DFT results

According to r2SCAN+rVV10, SrSnS2 in Pmc21, orthorhombic has a computed minimum vertical band gap in the presence of SOC of 0.67 eV.